At the DFT (LDA) level, monoclinic HfWGa<sub>6</sub> (No. 12) shows a density of states within about 0.2 eV of the Fermi energy of 0.379 states/eV per atom.

At the DFT-PBEsol level, tetragonal PtNi<sub>4</sub>Cu<sub>5</sub> (No. 123) (remark: doubtful) shows a density of states within about 0.2 eV of the Fermi energy of 1.105 states/eV per atom and a spin polarisation of the electronic states near the Fermi level of -50.19 %.

At the DFT-PBEsol level, cubic In (No. 221) shows a density of states within about 0.2 eV of the Fermi energy of 0.525 states/eV per atom and a mean magnitude of the group velocity on the Fermi surface of 13.82 10⁵ m/s.

According to r²SCAN+rVV10, 1T-TaS<sub>2</sub> (No. 164) (at 8 GPa) has a density of states within about 0.2 eV of the Fermi energy of 0.431 states/eV per atom and a mean magnitude of the group velocity on the Fermi surface of 6.037 10⁵ m/s.

At the DFT-PBEsol level, tetragonal TaGe (No. 119) shows a density of states within about 0.2 eV of the Fermi energy of 0.578 states/eV per atom.

According to DFT-PBEsol, Ba2Cu2PSb (P-6m2) has a density of states within about 0.2 eV of the Fermi energy of 0.222 states/eV per atom.

According to GFN1-xTB (tight binding), a two-dimensional crystal of NbWS<sub>3</sub>Se has a density of states within about 0.2 eV of the Fermi energy of 0.750 states/eV per atom.

According to optB88-vdW, TiMoAl4 (Amm2) (-2% biaxial strain in the (010) plane) has a density of states within about 0.2 eV of the Fermi energy of 0.658 states/eV per atom.

At the AM05 level, hexagonal LaGa<sub>2</sub> (No. 191) shows a density of states within about 0.2 eV of the Fermi energy of 0.563 states/eV per atom and a mean magnitude of the group velocity on the Fermi surface of 4.511 10⁵ m/s.

According to DFT-PBE, cubic TiTaRuCu (No. 216) (at 4 GPa) has a density of states within about 0.2 eV of the Fermi energy of 0.783 states/eV per atom and a mean magnitude of the group velocity on the Fermi surface of 2.663 10⁵ m/s.

At the MS2 level, cubic Cd<sub>2</sub>LiGe (No. 216) (same cell size and shape as Mg<sub>2</sub>LiGe) shows a density of states within about 0.2 eV of the Fermi energy of 0.397 states/eV per atom and a mean magnitude of the group velocity on the Fermi surface of 9.314 10⁵ m/s.

At the revTPSS level, orthorhombic Ag<sub>3</sub>Cu<sub>3</sub>Sn<sub>2</sub> (No. 25) (biaxially strained by -1.5% in the (001) plane) shows a density of states within about 0.2 eV of the Fermi energy of 0.280 states/eV per atom.